First-principles data

K2Na(NH2)3 (P42/m), (100) surface, ending in half a plane of K over 2 H, from the bulk band edges; HSE06; electron affinity -0.02 eV
CuMnCrO₄ (#74); r2SCAN; V/N 10.1 A^3/atom
RbLiHfS3 (Cmcm), Ba on Rb's site; HSE06 (remark: further charges may be stable); ε(+/0) − Ev 2.50 eV; donor ionization energy (+/0) 0.02 eV
MnSiO₃ (#15), point defect V_Mn (q = 0), 4e site (0, 0.74, 0.25), under Mn-rich conditions; r²SCAN+U; change in net magnetisation 3 μB
ilmenite-type MgSiO₃; r2SCAN; calculated smallest direct band-gap energy Eg,dir 7.21 eV [measured: MgSiO3 (enstatite, Pbca): band gap = 8.8 eV (300 K, normal-incidence specular reflectance)]
orthorhombic YF₃, point defect Tm_Y, growth conditions giving the lowest defect formation energy; r²SCAN with HSE06 band edges; defect formation energy E^f for a mid-gap Fermi level 0.15 eV
diamond cubic Si (Fd-3m), C on Si's site next to Sn on Si's site; HSE06 (remark: shallow levels aren't counted); lowest-energy charge state throughout the bandgap 0 e
CuAlTeSe (011) (#24), outermost layer Te, subsurface Al, from the bulk band edges; HSE06; IP 5.58 eV